Computed values

Na2Cu2ZrTe4 (space group C2/m) | DFT (PBEsol) (remark: without LO-TO splitting) | maximum zone-center phonon frequency (no LO-TO splitting) 198 1/cm